Computed values

Within DFT (r2SCAN), BeS in P42/mnm is found to have an electric field gradient Vzz at Be of -0.079 ×10²¹ V/m², an asymmetry parameter of the electric field gradient at Be of 0.74, an abs(CQ) for Be of 0.101 MHz, a maximum beryllium nuclear quadrupole resonance (NQR) frequency of 0.055 MHz, an electric field gradient Vzz at S of -2.08 ×10²¹ V/m² and an asymmetry parameter of the electric field gradient at S of 0.66. Within DFT (r2SCAN), Na3TeO3F3 in R3 is found to have an electric field gradient Vzz at Te of 28.9 ×10²¹ V/m², an asymmetry parameter of the electric field gradient at Te of 0.00, an electric field gradient Vzz at O of 14.6 ×10²¹ V/m², an asymmetry parameter of the electric field gradient at O of 0.06, an abs(CQ) for O of 9.01 MHz and a maximum oxygen nuclear quadrupole resonance (NQR) frequency of 2.70 MHz. Within r2SCAN+rVV10, (N2H5)(H2PO4) in P212121 is found to have an electric field gradient Vzz at P of -3.38 ×10²¹ V/m² and an asymmetry parameter of the electric field gradient at P of 0.98. CsNa2AuO2 in Pnnm was studied in DFT (r2SCAN), where its electric field gradient Vzz at Cs equals -10.1 ×10²¹ V/m², its asymmetry parameter of the electric field gradient at Cs equals 0.70, its abs(CQ) for Cs equals 0.834 MHz, its maximum cesium nuclear quadrupole resonance (NQR) frequency equals 0.169 MHz, its electric field gradient Vzz at Na equals 2.86 ×10²¹ V/m² and its asymmetry parameter of the electric field gradient at Na equals 0.24. La8CoRh2Pd in P2/m was studied in DFT (r2SCAN), where its electric field gradient Vzz at Pd equals 11.8 ×10²¹ V/m², its asymmetry parameter of the electric field gradient at Pd equals 0.85, its abs(CQ) for Pd equals 188 MHz and its maximum palladium nuclear quadrupole resonance (NQR) frequency equals 51.0 MHz. Within r2SCAN+rVV10, C16H18O8Zn in C2 is found to have an electric field gradient Vzz at Zn of 6.82 ×10²¹ V/m², an asymmetry parameter of the electric field gradient at Zn of 0.10, an abs(CQ) for Zn of 20.1 MHz and a maximum zinc nuclear quadrupole resonance (NQR) frequency of 6.03 MHz. SrCuCmS3 in Cmcm was studied in DFT (r2SCAN), where its electric field gradient Vzz at Sr equals 2.70 ×10²¹ V/m², its asymmetry parameter of the electric field gradient at Sr equals 1, its abs(CQ) for Sr equals 19.9 MHz, its maximum strontium nuclear quadrupole resonance (NQR) frequency equals 3.04 MHz, its electric field gradient Vzz at Cu equals -1.36 ×10²¹ V/m² and its asymmetry parameter of the electric field gradient at Cu equals 0.83. Within r2SCAN+U, MgFeSi4O10 in P4/ncc is found to have an electric field gradient Vzz at Si of -2.72 ×10²¹ V/m² and an asymmetry parameter of the electric field gradient at Si of 0.30. LiTlS2 in I-42d was studied in DFT (r2SCAN), where its electric field gradient Vzz at S equals -13.2 ×10²¹ V/m², its asymmetry parameter of the electric field gradient at S equals 0.62, its abs(CQ) for S equals 22.2 MHz and its maximum sulfur nuclear quadrupole resonance (NQR) frequency equals 11.8 MHz. Within DFT (r2SCAN), Ba4LuRe2O12 in R-3m is found to have an electric field gradient Vzz at Lu of 0.49 ×10²¹ V/m², an asymmetry parameter of the electric field gradient at Lu of 0.00, an abs(CQ) for Lu of 41.3 MHz, a maximum lutetium nuclear quadrupole resonance (NQR) frequency of 8.85 MHz, an electric field gradient Vzz at Re of 2.13 ×10²¹ V/m² and an asymmetry parameter of the electric field gradient at Re of 0.00. Y6SnAs2Se3 in C2/m was studied in r2SCAN+rVV10, where its electric field gradient Vzz at As equals 1.65 ×10²¹ V/m², its asymmetry parameter of the electric field gradient at As equals 0.60, its abs(CQ) for As equals 12.4 MHz and its maximum arsenic nuclear quadrupole resonance (NQR) frequency equals 6.56 MHz. FrLiMgS2 in I-4m2 was studied in r2SCAN+rVV10, where its electric field gradient Vzz at Mg equals 1.02 ×10²¹ V/m², its asymmetry parameter of the electric field gradient at Mg equals 0.00, its abs(CQ) for Mg equals 4.91 MHz, its maximum magnesium nuclear quadrupole resonance (NQR) frequency equals 1.47 MHz, its electric field gradient Vzz at S equals 2.60 ×10²¹ V/m² and its asymmetry parameter of the electric field gradient at S equals 0.58.